Simulation summary

| Formula | Space group | Case | Method | Remark | Result | observed |
|---|---|---|---|---|---|---|
| Hf₂Na₂O₅ | C2/m | - | r²SCAN | - | lowest zone-centre optic mode frequency (negative when imaginary) 33.87 cm-1; mean electronic dielectric constant ε∞ 2.904; direction-averaged n(0) 1.704 | - |
| CeCo₂P₂ | I4/mmm | - | PBEsol | - | lowest zone-centre optic mode frequency (negative when imaginary) 162.1 cm-1 | - |
| F₆Na₃Zn | R3 | - | SevenNet-l3i5 (machine-learned potential) | - | lowest zone-centre optic mode frequency (negative when imaginary) 103.1 cm-1 | - |
| As₂BaCrNi | I4̄m2 | at p = 4 GPa | r²SCAN | doubtful | lowest zone-centre optic mode frequency (negative when imaginary) 96.30 cm-1 | - |
| C49 TiSi2 | Cmcm | -1% biaxial strain in the (100) plane | HSE06 | - | lowest zone-centre optic mode frequency (negative when imaginary) 199.7 cm-1 | - |
| CuAgHgSnSe2Te2 | C2 | - | PBEsol | - | lowest zone-centre optic mode frequency (negative when imaginary) 24.13 cm-1 | - |
| LaLuAg2Cu2Zn6 | Imm2 | -0.8% biaxial strain in the (010) plane | SevenNet-l3i5 (machine-learned potential) | - | lowest zone-centre optic mode frequency (negative when imaginary) 42.09 cm-1 | - |
| AsRbSn | R3m | - | PBEsol | - | lowest zone-centre optic mode frequency (negative when imaginary) 60.68 cm-1; κl,avg (300 K) 2.849 W/(m K); κph(300 K) perpendicular to the c axis 3.214 W/(m K); phonon thermal conductivity along the c-axis at 300 K 2.118 W/(m K); isotropic average of the lattice thermal conductivity tensor at 300 K in the absence of isotopic disorder 2.901 W/(m K) | - |
| moissanite-6H (CSi) | - | +3% (112̄0) biaxial strain, out-of-plane dimension fixed | r²SCAN | - | lowest zone-centre optic mode frequency (negative when imaginary) 143.2 cm-1; mean electronic dielectric constant ε∞ 6.793; direction-averaged n(0) 2.606 | unstrained CSi (6H, P63mc): electronic permittivity = 6.7 (300 K); unstrained CSi (α, 6H, P63mc): refractive index = 2.67 |
| AlB₄N₄P | R3m | under +1.2% shear between [112̄0] and [11̄00] | r²SCAN | - | lowest zone-centre optic mode frequency (negative when imaginary) 170.3 cm-1 | - |
| Ga₂TaV | Amm2 | - | r²SCAN | - | lowest zone-centre optic mode frequency (negative when imaginary) 67.13 cm-1 | - |
| CrTi₂ | Cmcm | +1.2% axial strain in the [010] direction | r²SCAN | - | lowest zone-centre optic mode frequency (negative when imaginary) 115.5 cm-1 | - |
| Au₃BiKNa₂Sb | R3m | - | PBEsol | - | lowest zone-centre optic mode frequency (negative when imaginary) 40.65 cm-1 | - |
| CNRuW | Pmn2₁ | - | PET-OMAD-S (machine-learned potential) | - | lowest zone-centre optic mode frequency (negative when imaginary) 128.1 cm-1 | - |
| Co₆Sc₃TiZr₂ | Cmmm | (001) biaxial strain, ε = -2.4% | PET-OMat-S (machine-learned potential) | - | lowest zone-centre optic mode frequency (negative when imaginary) 105.9 cm-1 | - |
| Al₃Hf₂MnTi | P6mm | -1% axial strain in the [112̄0] direction | MACE-MPA-0 (machine-learned potential) | - | lowest zone-centre optic mode frequency (negative when imaginary) 95.22 cm-1 | - |
| F | Fmmm | at p = 3 GPa | PBEsol+D3 | - | lowest zone-centre optic mode frequency (negative when imaginary) -70.15 cm-1 | - |
| In₂N₅Sc₃ | C2/m | at the lattice parameters of Y₂Sc₃N₅ | LC-ωPBE | - | lowest zone-centre optic mode frequency (negative when imaginary) 112.0 cm-1 | - |
| F₃Na₃O₃W | R3 | +1.2% axial strain in the [0001] direction | PBEsol | - | lowest zone-centre optic mode frequency (negative when imaginary) 124.2 cm-1; mean electronic dielectric constant ε∞ 2.480; direction-averaged n(0) 1.575; birefringence (ne − no) -0.083 | - |
| hexagonal Si₂W | P6₂22 | (101̄0) biaxial strain, ε = +1% | PBEsol | - | lowest zone-centre optic mode frequency (negative when imaginary) 150.4 cm-1 | - |
| B19 IrW | Pmma | (010) biaxial strain, ε = -2.25% | r²SCAN | - | lowest zone-centre optic mode frequency (negative when imaginary) 100.7 cm-1 | - |
| AuBa₂Pt | Amm2 | at p = 3 GPa | SevenNet-l3i5 (machine-learned potential) | - | lowest zone-centre optic mode frequency (negative when imaginary) 45.55 cm-1 | - |
| AsGa₄N₂P | I4̄2m | - | optB88-vdW | - | lowest zone-centre optic mode frequency (negative when imaginary) 118.7 cm-1 | - |
| CaMgIn | P4/nmm | at 2 GPa | HSE06 | - | lowest zone-centre optic mode frequency (negative when imaginary) 76.13 cm-1 | - |